Task: estimate the GGA-PBE result for HfTiO4 (Pc) (-1.5% biaxial strain in the (010) plane).
Answer: computed smallest direct gap 3.481 eV

Q: What does PBE0@PBE give for Ge₃SeTe₂ (#164)?
A: The computed smallest direct gap is 1.027 eV.

Q: What does SCAN give for ZnSnMg₆Se₈ (#12)?
A: The computed smallest direct gap is 1.862 eV.

Task: estimate the HSE06@PBE result for tetragonal scheelite NaO₄I (under biaxial strain of +3% in the (001) plane, other dimensions fixed).
Answer: computed smallest direct gap 4.005 eV